{"compound": "AgNp2I8", "space_group": "C2/m", "method": "r2SCAN+rVV10", "spin polarisation of current [%]": 99}